Simulation summary

Crystal, Symmetry, Case, Theory, Result, observed
monoclinic In2N8Si3Zn3, Pm, -1.5% [100] uniaxial strain, DFT (PBEsol), conduction-band effective mass 0.22 m0, -
Cu6AlGa, Pmm2, -, PET-OMAD-S (machine-learned potential), B_0 132 GPa, -
monoclinic magnesium titanium trioxide, Cm, -, DFT (r2SCAN), formation energy from the elements -3.2 eV atom⁻¹, "MgTiO3 (trigonal, R-3): formation enthalpy = -1572.6 kJ/mol (298 K)"
tetragonal BaGe2Ni2, I4/mmm, -, DFT (PBEsol), computed band gap E_g 0.0 eV, -